[PBEsol ΔSCF on r²SCAN+rVV10 geometries] clean TiN(100) slab, surface Ti atom (bonded to 5 N, and to Cl of the adsorbate; 0.1 Å above the adsorbate-free surface's top heavy atom; one of 2 alike) beside the adsorbed product of the step HfCl3* → HfCl2* + Cl* (earlier: HfCl4 dissociates at its bond to Cl), adsorbed at an areal density of 0.86/nm² (remark: its lab check passed, but had no case like this; the product may have lower forms): binding energy offset of the titanium 2p3/2 photoemission peak from the substrate's own peak = 0.47 eV
[r²SCAN ΔSCF on r²SCAN+rVV10 geometries] pristine (001) facet of C54-type TiSi2, surface Ti atom (bonded to 8 Si, and to N of the adsorbate; level with the adsorbate-free surface's top heavy atom) beside intact adsorbed N2H4, adsorbed at an areal density of 0.64/nm² (remark: its lab check passed, but had no case like this; the thin slab distorts; the surface is metastable, as it has a lower form): binding energy offset of the titanium 2p3/2 photoemission peak from the substrate's own peak = 0.64 eV, initial-state term of ΔEB(Ti 2p3/2) relative to the substrate line = 0.97 eV, Ti 2p3/2 XPS shift due to final-state effects, measured from the substrate's own peak = -0.33 eV